Crystal, Case, Theory, Remark, Result
orthorhombic Pca2_1 HfO2:Ca (3.12% of cation sites) with compensating vacancies on 1.56% and additional uncompensated vacancies on 3.12% of the O sites, "no applied stress, one quasirandom Hf31CaO61 supercell, single-domain homogeneous reversal by way of the T phase (P4_2/nmc)", GGA-PBEsol, not checked against measurements; probably an upper bound, polarisation switching barrier 70.3 meV per formula unit
polar orthorhombic (Pca21) ZrO2 with uncompensated vacancies on 3.12% of the O sites, "(001) film at 0% biaxial strain, Zr32O62 cell, uniform polarization reversal with oxygen crossing the cation planes, through Pbcm", r2SCAN+rVV10, not checked against measurements, "polarisation switching barrier 110.8 meV per formula unit; energy of the switched state referenced to the as-built state, dopants staying on the same sites 2.0 meV per formula unit; spontaneous polarisation along c, taken as half the switched charge 64.4 μC/cm²"